1. In5AlP5Bi (P3m1): TM density of states N(E) averaged over approximately EF ± 0.4 eV 0.160 states/eV per atom
2. Ti3VC2P2 (P-3m1): PBEsol density of states N(E) averaged over approximately EF ± 0.4 eV 0.440 states/eV per atom
3. Sr3Au2Sn3Pb (P1), Cm order with 33% unlike pairs: optB88-vdW density of states N(E) averaged over approximately EF ± 0.4 eV 0.405 states/eV per atom
4. Y4Ir7Si6 (Im-3m): r2SCAN density of states N(E) averaged over approximately EF ± 0.4 eV 0.369 states/eV per atom, Voigt–Reuss–Hill shear modulus 108.3 GPa, VRH Young's modulus 269.4 GPa, elastic tensor component C11 291.7 GPa, elastic tensor component C12 116.6 GPa, elastic tensor component C44 124.9 GPa
5. La9Co2NiBi3 (P-3m1), ε_[1-100] = +1.2%, uniaxial: PBEsol (remark: doubtful: the cells may differ in a second way, such as a distortion that only some of them made, so their differences needn't come from the stated change) density of states N(E) averaged over approximately EF ± 0.4 eV 0.975 states/eV per atom
6. NaLaNiCuAs2 (P-6m2), +1.6% isotropic strain within the (0001) plane: r2SCAN density of states N(E) averaged over approximately EF ± 0.4 eV 0.546 states/eV per atom, energy relative to the unstrained structure 6.266 meV atom⁻¹, mean in-plane stress σ∥ (positive = tensile) 2.987 GPa
7. HfNb3Co8Cu4 (Pm-3m), lattice fixed to that of HfNb3Co8Al4: AM05 density of states N(E) averaged over approximately EF ± 0.4 eV 0.900 states/eV per atom
8. GdAg2In (Pm-3m): HSE06 density of states N(E) averaged over approximately EF ± 0.4 eV 0.438 states/eV per atom, spin polarization near the Fermi level 33.49 %, maximum atom-resolved spin moment 7.599 μB